r²SCAN predicts that NbAu3 (space group Cmcm) has a volume of 17.4 Å³ per atom.
r²SCAN gives La4Mg3Al (space group Im-3m) a volume of 30.3 Å³ per atom.
GGA-PBE predicts that Ta2WB5 (space group Cmcm) has a volume of 9.5 Å³ per atom.
HSEsol predicts that Sr2PI (space group Fd-3m) has a volume of 33.4 Å³ per atom.